DFT results

LAK on r2SCAN geometries run on amorphous In-Ga-Zn oxide (In:Ga:Zn = 5:1:6), metal with a share of the trapped electrons at an O vacancy holding one H (charge -1; with two electrons trapped on metals) (remark: such values missed their lab check, which had only other elements; a learned potential made the glass; most sites may ionize in a larger cell; some sites aren't minima in HSE06; some sites include a lasting rearrangement of the glass; most sites are probably less stable than at charge +1) finished: size of the quadrupole coupling C_Q of ¹¹⁵In (mean over 29 sites where that is In) = 270 MHz, size of the quadrupole coupling C_Q of ¹¹⁵In (lowest of 29 sites where that is In) = 96 MHz, size of the quadrupole coupling C_Q of ¹¹⁵In (highest of 29 sites where that is In) = 571 MHz, scatter (1σ) of the size of the quadrupole coupling C_Q of ¹¹⁵In (over 29 sites where that is In) = 96 MHz, size of the quadrupole coupling C_Q of ¹¹⁵In (mean over the 10 sites where it's bonded to 3 O) = 332 MHz, size of the quadrupole coupling C_Q of ¹¹⁵In (mean over the 5 sites where it's bonded to 3 O and 1 H) = 272 MHz
DFT-PBEsol run on SiO2(101) (α-cristobalite, 4.9 single silanols/nm²), band of the O-H stretch of hydrogen-bonded OH bonded to Si (one mode per cell) at the reacting site after the step O-SiMe3* + AlMe2(OiPr) → O-AlMe(OiPr)* + SiMe4 (earlier: SiMe3(NMe2) binds at O-H and loses NMe2 as HNMe2), 1.6 nm² cell (remark: not checked against measurements; the product may have lower forms; rough, from few k-points) finished: infrared intensity (per cell, summed over both in-plane directions) = 2300 km/mol
HSE06 (partly with r2SCAN force constants) + T-matrix and Boltzmann transport run on zincblende aluminum phosphide, B_P, neutral, 2 unpaired electrons, 1e20 defects/cm³ (remark: the same calculation in r2SCAN missed its lab check; leaves out scattering by the defect's spin or reorientation; rough, as its electronic state depends on the k-points; rough, as an atom is too loosely held to be harmonic) finished: lattice thermal conductivity at 300 K (free paths limited by boundaries to 20 nm) = 10.8 W/(m K), lattice thermal conductivity at 300 K (free paths limited by boundaries to 100 nm) = 20.3 W/(m K), lattice thermal conductivity at 300 K (free paths limited by boundaries to 1000 nm) = 28.6 W/(m K)
r2SCAN+rVV10 run on wurtzite GaN co-doped with Be (4.17% of cation sites) and Ge (4.17% of cation sites), stress-free, one quasi-random Ga44Be2Ge2N48 cell, single domain (remark: this method missed its lab check) finished: piezoelectric constant d33 = 2.5 pm/V, piezoelectric constant d31 = -1.3 pm/V, piezoelectric constant d15 = -2.9 pm/V, piezoelectric constant d33,f of a clamped film (along c) = 1.84 pm/V
TASK run on Si substituting for Hf near the a-HfO2/a-SiO2 interface, 0.3 Å into the amorphous HfO2 from interface 2, at a site bonded to 7 O (remark: one site in one model; not converged with the cell's size; the same calculation in HSE06 missed its lab check) finished: effective correlation energy U (charge 0) = 4.95 eV, effective correlation energy U (charge -1) = -0.07 eV
r2SCAN+rVV10//rev-vdW-DF2 run on reaction 2 Ru(Me-amd)2(CO)2(g) + 3 SiH2I2(g) → Ru2Si3(s) + 4 CH3NCCH2(g) + 4 HCN(g) + 4 CO(g) + 9 H2(g) + 3 I2(g), Me-amd: N,N'-dimethylacetamidinate (remark: this method missed its lab check, putting depositions too far uphill) finished: reaction free energy with each gas at 1 bar (400 °C) = 0.38 eV
DFT (r2SCAN) run on amorphous phase of In-Ga-Zn-O with 10:1:1 cation stoichiometry, O atom (bonded to 2 In and 1 Ga at 1.88 to 2.25 Å), defect-free, quenched sample 6 (remark: such values missed their lab check; a learned potential made the glass) finished: quadrupole coupling C_Q of ¹⁷O = 4.54 MHz, field-gradient asymmetry η = 0.23
hybrid DFT (HSE06) run on ZB gallium arsenide, (Si_Ga–O_As) defect complex, charge -1, spin 1/2, about Cs symmetry, nucleus: As with 4 Ga at 2.44 to 2.68 Å, 2.68 Å from the atom with the most spin, mean of 2 alike (remark: this charge is never the stable one) finished: quadrupole coupling eQVzz/h of ⁷⁵As = -27.8 MHz, field-gradient asymmetry η = 0.24, net spin on the atom (in its Voronoi cell) = 0.053 electrons, net s spin on the atom (in its PAW sphere) = 0.013 electrons, net p spin on the atom (in its PAW sphere) = 0.015 electrons, net d spin on the atom (in its PAW sphere) = 0.002 electrons
DD-PBE0 on HSE06 geometries run on α-alumina, (Zr_Al–Cl_O) defect complex, charge +1, spin 1/2, about C1 symmetry, nucleus: Al with 6 O at 1.84 to 2.00 Å, 3.46 Å from the atom with the most spin finished: quadrupole coupling eQVzz/h of ²⁷Al = -4.86 MHz, net spin on the atom (in its Voronoi cell) = 0.005 electrons
r2SCAN+rVV10 run on hydroxylated monoclinic HfO2(-111), with 2.3 terminal OH, 2.3 bridging OH and 2.3 H2O per nm², N atom (in C8H24N4Ta; bonded to 2 C and Ta, and to Hf of the surface) of the adsorbed product of the step O-H* + Ta(NMe2)5 → O-Ta(NMe2)4* + HNMe2, coverage 0.76 per nm² (remark: the product may have lower forms) finished: shortest bond length N-C = 1.48 Å, longest bond length N-C = 1.49 Å, bond length N-Ta = 2.30 Å, bond length N-Hf (to the surface) = 2.36 Å, height above the adsorbate-free surface's top heavy atom = 0.5 Å
B3LYP-D4/C-PCM with no outer waters run on [Ag(C2H4NO2)(OH)]⁻ anion in water, linear, singlet, ligand bound by 1 amine N; ligand, in any protonation state: glycinate finished: bond length from Ag to the ligand's amine N = 2.142 Å, bond length from Ag to hydroxide = 2.077 Å
TASK on r2SCAN geometries run on GaAs (F-43m) with P on 1.56% of the As sites (3.4×10²⁰ cm⁻³), periodic array of neutral dopants, at the undoped r2SCAN lattice, no spin-orbit coupling (remark: not checked against measurements) finished: dopant scattering potential for electrons (rms matrix element times cell volume, between states 0.96 Å⁻¹ apart and 0.43 eV from the band edge) = 8 eV Å³